DFT results

* intermediate complex in the gas-phase protolytic reaction between NbI$_{5}$ and N$_{2}$H$_{4}$ forming Nb(NH$_{2}$NH)I$_{4}$ and HI, on the singlet surface, old H-N bond retained and new Nb-N bond formed, other reacting bonds absent: ωB97M-V//ωB97X-D3(BJ) (remark: not checked against measurements) enthalpy at 298 K relative to the separated reactants -66.0 kJ/mol
* reactant complex (RC) of the silylation ScCl$_{3}$(g) + SiH$_{4}$(g) → Sc(SiH$_{3}$)Cl$_{2}$(g) + HCl(g), S = 0: PW6B95-D3(BJ)//ωB97X-D3(BJ) (remark: not checked against measurements) enthalpy at 298 K relative to the separated reactants -40.4 kJ/mol
* pre-reaction adduct for gas-phase formation of WHF$_{5}$ and SiF(NH$_{2}$)$_{3}$ from WF$_{6}$ and SiH(NH$_{2}$)$_{3}$, singlet; second reactant: a molecular model of a hydride on nitride; surface modeled: silicon nitride: PW6B95-D3(BJ)//ωB97X-D3(BJ) (remark: not checked against measurements) enthalpy at 298 K relative to the separated reactants -44.1 kJ/mol
* an intermediate of the gas-phase ligand exchange NbI5 + BH3 → NbHI4 + BH2I, singlet, with both the old and the new bonds: PBE0-D3(BJ)//ωB97X-D3(BJ) (remark: not checked against measurements) enthalpy at 298 K relative to the separated reactants -93.7 kJ/mol
* the reactant complex of the gas-phase oxidative addition Pt(CH3)2(cod) + HCl → PtH(CH3)2(cod)Cl, singlet; cod: 1,5-cyclooctadiene: PW6B95-D3(BJ)//ωB97X-D3(BJ) (remark: not checked against measurements) enthalpy at 298 K relative to the separated reactants -26.6 kJ/mol
* Sn(C$_{2}$H$_{5}$)Cl$_{3}$···Al(C$_{2}$H$_{5}$)$_{2}$Cl product complex formed by gas-phase ligand exchange between SnCl$_{4}$ and Al(C$_{2}$H$_{5}$)$_{3}$, S = 0: PW6B95-D3(BJ)//ωB97X-D3(BJ) (remark: not checked against measurements) enthalpy at 298 K relative to the separated reactants -179.1 kJ/mol
* complexed product pair [Mo(NH$_{2}$)F$_{5}$···SiF(NH$_{2}$)$_{3}$] from the reaction of MoF$_{6}$ with Si(NH$_{2}$)$_{4}$ in the gas phase, singlet; second reactant: a molecular model of an amino group; surface modeled: silicon nitride: r2SCAN-D4//ωB97X-D3(BJ) (remark: not checked against measurements) enthalpy at 298 K relative to the separated reactants -102.8 kJ/mol
* reactant complex (RC) of the silylation MoCl$_{4}$(g) + SiH$_{2}$Cl$_{2}$(g) → Mo(SiHCl$_{2}$)Cl$_{3}$(g) + HCl(g), triplet electronic state: ωB97M-V//ωB97X-D3(BJ) (remark: not checked against measurements) enthalpy at 298 K relative to the separated reactants -16.9 kJ/mol
* reactant complex of the gas-phase oxidative addition Ir(C2H4)Cp + SiH2Cl2 → Ir(SiH2Cl)(C2H4)CpCl, S = 0: r2SCAN-D4//ωB97X-D3(BJ) (remark: not checked against measurements) enthalpy at 298 K relative to the separated reactants -52.4 kJ/mol
* the product complex of the gas-phase abstraction RuOF4 + SiH3 → RuOF3 + SiH3F, doublet: r2SCAN-D4//ωB97X-D3(BJ) (remark: not checked against measurements) enthalpy at 298 K relative to the separated reactants -330.6 kJ/mol
* post-reaction complex of the ligand exchange RuF₅ + Zn(C₂H₅)₂ → Ru(C₂H₅)F₄ + Zn(C₂H₅)F in the gas phase, quartet state: r2SCAN-D4//ωB97X-D3(BJ) (ωB97X-V for some structures) (remark: not checked against measurements; spin-contaminated) enthalpy at 298 K relative to the separated reactants -255.4 kJ/mol
* pre-reaction adduct for gas-phase formation of Si(OCH$_{3}$)$_{2}$(CH$_{2}$CH$_{2}$CH$_{3}$)(OSiH$_{2}$OSiH$_{2}$OH) and CH$_{3}$OH from Si(OCH$_{3}$)$_{3}$(CH$_{2}$CH$_{2}$CH$_{3}$) and HOSiH$_{2}$OSiH$_{2}$OH, singlet; path: proton relay through the neighboring OH; second reactant: a molecular model of a pair of neighbouring silanols; surface modeled: silica: PW6B95-D3(BJ)//ωB97X-D3(BJ) (remark: not checked against measurements) enthalpy at 298 K relative to the separated reactants -53.0 kJ/mol
* reactant complex of the gas-phase ligand exchange MoO2Br2 + SiH3N(CH3)2 → MoO2(N(CH3)2)Br + SiH3Br, S = 0: PW6B95-D3(BJ)//ωB97X-D3(BJ) (remark: not checked against measurements) enthalpy at 298 K relative to the separated reactants -54.7 kJ/mol
* reactant complex of the gas-phase protolysis Cu(acac)2 + HCl → Cu(acac)Cl + Hacac, doublet; Hacac: acetylacetone (enol), acac: acetylacetonate: PW6B95-D3(BJ)//ωB97X-D3(BJ) (remark: not checked against measurements) enthalpy at 298 K relative to the separated reactants -31.8 kJ/mol
* NbH(CH$_{3}$)$_{2}$Cl$_{2}$···AlH$_{2}$(CH$_{3}$) product complex formed by gas-phase ligand exchange between Nb(CH$_{3}$)$_{3}$Cl$_{2}$ and AlH$_{3}$, S = 0: ωB97M-V//ωB97X-D3(BJ) (remark: not checked against measurements) enthalpy at 298 K relative to the separated reactants -129.3 kJ/mol
* gas-phase adduct of TaF$_{5}$ with HCOOH preceding protonolysis to Ta(HCOO)F$_{4}$ and HF, S = 0: r2SCAN-D4//ωB97X-D3(BJ) (remark: not checked against measurements) enthalpy at 298 K relative to the separated reactants -111.1 kJ/mol